[r²SCAN] ordered Cd0.6Hg0.4S0.2Te0.8 (P1, #1), (010)-oriented surface, thickness t = 4.5 Å: ionization potential = 5.56 eV
[r²SCAN] RbLiZnO2 (C2/m, #12), (110)-oriented surface, thickness t = 12.7 Å: ionization potential = 3.45 eV